Simulation summary

Within DFT (PBEsol), LiNbO3-type PbNiO<sub>3</sub> (remark: doubtful: the cells may be in different spin or electronic states, so their differences needn't come from the stated change) is found to have a volume of 10.9 Å³ per atom.
Within SevenNet-0 (machine-learned potential), ScSbTe [P4/nmm] is found to have a volume of 27.9 Å³ per atom.